Compound, System, Functional, Remark, Result
N2H4* + F* -> NH2NH* + HF* on Pt (111), -, rev-vdW-DF2, this method missed its lab check; a lower minimum lies just before the saddle; the top lies below the separated reactants or products, activation barrier from the separately adsorbed reactants -0.50 eV
amorphous In-Ga-Zn oxide (In:Ga:Zn = 1:4:1), metal with a share of the trapped electrons at an O vacancy (charge 0), HSE06 ΔSCF on r2SCAN geometries, not checked against measurements; a learned potential made the glass; some sites include a lasting rearrangement of the glass, "core-level Zn 2p binding-energy shift (relative to its element's mean in the defect-free film, mean over 4 sites where that is Zn) 0.14 eV; core-level Zn 2p binding-energy shift (relative to its element's mean in the defect-free film, lowest of 4 sites where that is Zn) -0.43 eV; core-level Zn 2p binding-energy shift (relative to its element's mean in the defect-free film, highest of 4 sites where that is Zn) 0.49 eV; scatter (1σ) of the core-level Zn 2p binding-energy shift (over 4 sites where that is Zn) 0.44 eV"
dissociation of adsorbed HCOOH into adsorbed COOH and H on C6H6-precovered Mo(110) (1.7 C6H6 per nm²), periodic surface cell of 1.75 square nanometres, harmonic transition-state theory on optB88-vdW//rev-vdW-DF2, "the same calculation in rev-vdW-DF2 missed its lab check on clean surfaces' barriers; the barrier may be too high, as the path starts above the reactants' lowest state; any barrier to entering the layer is left out", "log10 of the reaction probability per collision from the gas (300 °C, if the layer doesn't block it) 0.0"
perovskite CaTiO3 with 2 K on the Ca site and 2 Ta on the Ti site in 8 formula units, "a single unstressed quasirandom cell of Cc symmetry, pseudocubic lattice parameters a ≤ b ≤ c", r2SCAN+rVV10, not checked against measurements, lattice constant a 3.859 Å; lattice constant b 3.859 Å; lattice constant c 3.878 Å; volume per formula unit 57.75 Å³